First-principles data

- Sr2AgIn7 (space group P-4m2): DFT-r2SCAN formation energy -0.4 eV per atom
- WFeIr2 (space group Pmmm): DFT-r2SCAN mean Bader charge (W) 1.04 e, mean Bader charge (Fe) 0.62 e, mean Bader charge (Ir) -0.83 e
- Ba4Sm2Cu2O9 (space group P-4n2): DFT-r2SCAN electron density of states mass 9.1 m_e, effective density of conduction states at 300 K 6.8e+20 per cm³, distance to the next conduction band of its spin 0.00 eV, hole mass 1.1 m_e, hole density of states mass 5.7 m_e, effective density of valence states at 300 K 3.4e+20 per cm³
- Y3As2P (space group P-3m1): DFT-r2SCAN interband ε2 (3 eV) 9.5, interband ε2 (5 eV) 9.2
- VCoNiRh (space group Pmmm): DFT-r2SCAN unscreened plasma energy of free electrons 4.02 eV, least unscreened plasma energy over polarisations 3.91 eV, lowest plasmon 10.86 eV, plasmonic quality −ε1/ε2 at 633 nm 0.08, sunlight absorbed by an opaque piece 32 %, daylight through a 10 nm film 8 %
- TaMoFe (space group P4/nmm): DFT-r2SCAN electrons per atom (filled shells, Ta 5d) 4.0, band centre from the Fermi level (filled shells, Ta 5d) -2.52 eV, electrons per atom (filled shells, Mo 4d) 5.2, band centre from the Fermi level (filled shells, Mo 4d) -2.54 eV, electrons per atom (filled shells, Fe 3d) 6.7, band centre from the Fermi level (filled shells, Fe 3d) -2.35 eV
- C14H18O3 (space group P1): r2SCAN+rVV10 mean electron effective mass 7.20 electron masses
- C20H20CuF6N4P (space group I-4): r2SCAN+rVV10 volume 10 Å³ per atom